Task: estimate the r2SCAN result for copper at a Σ = 19 (331)[11̄0] symmetrical tilt boundary in an fcc aluminum bicrystal (most compressed Al substitutional site, solute coverage 1/0.87 nm⁻²) (remark: this method missed its lab check).
Answer: solute segregation energy, referenced to a substitutional site in bulk Al (negative values favour segregation) 0.00 eV